Computed values

Within HSE06+D3, Ne [Im-3m] is found to have a mean electron mass of 0.77 electron masses. Experiment gives Ne (solid, Fm-3m) an electron mass of 0.5 m_e (from Wannier series of Xe impurity, impurity exciton spectra). Ti2Au2AlIn [P-4m2] was studied in HSEsol+SOC (remark: doubtful), where its mean electron mass equals 0.57 electron masses.